Simulation summary

crystal & system & functional & remark & result \\
\hline
otherwise clean silicon(001)-2×1 with one germanium atom in the nearest like top site not bonded to the site & reaction GeH3* → GeH2* + H* (decomposition of an adsorbed fragment; the group's H moves to a surface Si atom that is three or more bonds from its site, and its Ge atom bonds to a surface Ge atom that is two bonds from its site) at the two atoms of one dimer (Si-GeH3 and Si-H), surface cell area 2.36 nm² & transition-state theory on HSE06-D3(BJ)//r²SCAN+rVV10 & r2SCAN+rVV10 missed its lab check on barriers; a bare dimer is flat rather than buckled in some state; a lower path may exist; a spin crossing wasn't calculated; a structure isn't fully relaxed & common logarithm of the reaction rate constant over the barrier (s⁻¹) at T = 400 °C 7.3; common logarithm of the reaction rate constant over the barrier (s⁻¹) at T = 600 °C 8.5; common logarithm of the reaction rate constant over the barrier (s⁻¹) at T = 800 °C 9.3; common logarithm of the reaction rate constant over the barrier (s⁻¹) at T = 1000 °C 9.8 \\
OH/H-terminated Si(100)-(2×1), one of each per dimer, with all OH groups on the same side of the dimer row & reaction O-H* + O-SiH2Cl* → (O)2SiH2* + HCl (later ligand exchange; following O-H* + SiH2Cl2 → O-SiH2Cl* + HCl; the grafted Si is bonded to one O of the surface), surface cell area 1.18 nm² & transition-state theory on HSE06-D3(BJ)//r²SCAN+rVV10 & r2SCAN+rVV10 missed its lab check on barriers & common logarithm of the reaction rate constant over the barrier (s⁻¹) at T = 100 °C -3.5; common logarithm of the reaction rate constant over the barrier (s⁻¹) at T = 200 °C -0.4; common logarithm of the reaction rate constant over the barrier (s⁻¹) at T = 300 °C 1.6; common logarithm of the reaction rate constant over the barrier (s⁻¹) at T = 400 °C 3.0 \\
β-Si3N4(0001) with mixed NH2 (6.0 per nm²) and NH (6.0 per nm²) termination & reaction N-H* + AlEt3 → N-AlEt2* + C2H6 (first ligand exchange), surface cell area 1.50 nm² & transition-state theory on r²SCAN+rVV10 & this method missed its lab check on barriers & log10 k (s⁻¹) for barrier crossing from the adsorbed state, 100 °C -1.5; log10 k (s⁻¹) for barrier crossing from the adsorbed state, 200 °C 1.5; log10 k (s⁻¹) for barrier crossing from the adsorbed state, 300 °C 3.4; log10 k (s⁻¹) for barrier crossing from the adsorbed state, 400 °C 4.8 \\
α-cristobalite SiO2(101) with 4.9 single silanols per nm² & reaction O-Ru(EtCp)* + H2O + H2O → O-Ru(OH)* + EtCpH + H2O (co-reactant's ligand exchange; following O-H* + Ru(EtCp)(dmpd) → O-Ru(EtCp)* + Hdmpd; the grafted Ru is bonded to one O and one OH of the surface; dmpd = 2,4-dimethylpentadienyl), 1.63 nm² cell & transition-state theory on ωB97M-V//r²SCAN+rVV10 & r2SCAN+rVV10 missed its lab check on barriers; a lower path may exist; a spin crossing wasn't calculated; the products lie above the transition state & log10 k (s⁻¹) for barrier crossing from the adsorbed state, 100 °C -9.5; log10 k (s⁻¹) for barrier crossing from the adsorbed state, 200 °C -4.8; log10 k (s⁻¹) for barrier crossing from the adsorbed state, 300 °C -1.8; log10 k (s⁻¹) for barrier crossing from the adsorbed state, 400 °C 0.3 \\